| Compound | Symmetry | Case | Theory | Remark | Defect formation enthalpy with the Fermi energy at midgap [eV] |
|---|---|---|---|---|---|
| thortveitite (Sc2Si2O7) | C2/m | Si vacancy, in the growth that favours it most | r2SCAN with HSE06 band edges | further charges may be stable | 6.20 |